Simulation summary

cubic Hf-Ni-Cu-In compound HfNiCuIn (F-43m) was studied in HSEsol, where its lowest optical phonon at the zone centre (negative if imaginary) equals 135.2 cm⁻¹.
MoPt3Zn2 (P4/mmm) was studied in DFT-r2SCAN, where its lattice constant a equals 2.784 Å, its lattice constant c equals 11.23 Å, its density equals 15.48 g/cm³, its mean distance to the nearest neighbour equals 2.701 Å and its mean distance from Mo to its 12 nearest neighbours equals 2.771 Å.
tetragonal barium iridium rhodium phosphide (BaIrRhP2) (I-4m2) was studied in DFT-HSE06, where its lowest optical phonon at the zone centre (negative if imaginary) equals 77.55 cm⁻¹.
Within DFT-PBEsol, monoclinic Ca2Co2Ge2C (C2/m) is found to have an elastic Debye temperature of 413.7 K.
Within DFT-PBEsol, Y6Al2O (Fm-3m) is found to have a bulk modulus of 68 GPa.
monoclinic AlIn3NP3 (Cm) was studied in vdW-DF-cx (remark: doubtful: it includes the strain energy of another functional's geometry), where its formation energy equals -0.27 eV per atom.
Within mTASK, Al2B2P3Sb (R3m) is found to have a calculated band gap of 1.24 eV.
Pt3TeS2Se3 (Cm) was studied in rev-vdW-DF2 (remark: doubtful: it includes the strain energy of another functional's geometry), where its formation energy equals -0.38 eV per atom.
trigonal SrCuO6I (P312) was studied in DFT-PBEsol (remark: doubtful: two programs disagree under PBEsol), where its net magnetic moment equals 0.22 μB per atom.
Within r2SCAN+D4, monoclinic barium calcium oxide (Ba2CaO3) (C2/c) (+3.6% shear deformation between [001] and [010]) (remark: without LO-TO splitting) is found to have a highest zone-center phonon frequency of 574 cm⁻¹.
Within DFT-PBEsol, tetragonal La-Rh-In compound LaRhIn5 (P4/mmm) is found to have a resistivity from phonons at 300 K (in the basal plane) of 11.57 μΩ cm, a resistivity from phonons at 300 K (along c) of 16.87 μΩ cm, an electron-phonon coupling constant λ of 0.247 and an electrons' mean free path at 300 K of 14.07 nm.
Within PET-OMat-S (machine-learned potential), trigonal cadmium mercury magnesium sulfide (CdHgMg4S6) (P3m1) is found to have a formation energy of -1.07 eV per atom.